formula  space group  theory  remark  net magnetic moment [μB per atom]
CuIn5Te8  C2  r2SCAN+rVV10  -  0.00
ordered Ga0.2Al0.8Sb  Imm2  DFT-HSE06  -  0.00
ordered Sn0.25Ge0.5Si0.25  I-42d  DFT-r2SCAN  -  0.00
YHf3  Pm-3m  DFT-r2SCAN  the magnetic order is undecided  0.16
CaMg7V8O16  P-1  DFT-HSE06  -  0.00
BaCaGa4O8  Imm2  r2SCAN+rVV10  -  0.00
MgO  -  r2SCANh  -  0.00
CeAsS  Pnma  DFT-r2SCAN  the magnetic order is undecided  0.00
Mg16PS15  Fmm2  r2SCANh  the magnetic order is undecided  0.03
Ag16In7SbB8S32  I-4  HSEsol  -  0.00
Sr4ZrTi3O12  Pmmm  DFT-HSE06  -  0.00
Sc4NiRh3  P4/mmm  DFT-r2SCAN  -  0.00